Na2Al2PoTe3 (Fmm2, No. 42) was studied in HSE06 hybrid DFT (remark: doubtful: it includes the strain energy of another functional's geometry), where its energy of mixing from NaAlPo2 and NaAlTe2 in the I4/mcm structure equals 2.081 meV/atom.